DFT results

PET-MAD-S 1.6 (machine-learned potential) gives monoclinic Cd2BN2Cl [C2/c, monoclinic] a wavenumber of the lowest-lying optical phonon at the Brillouin zone centre (negative if imaginary) of 40.29 cm-1.

DFT (PBEsol) gives tetragonal HfAuAg2 [I4/mmm, tetragonal] an intrinsic resistivity at 300 K of 28.3 uOhm cm.

DFT (PBEsol) gives rhombohedral Sn5Pb4Si [R3m, rhombohedral] a DOS near EF (about ±0.2 eV) of 0.212 states/eV per atom.

r2SCAN+D3(BJ)-ATM gives trigonal TaWSe3Te [P3m1, trigonal] a DOS near EF (about ±0.2 eV) of 0.485 states/eV per atom.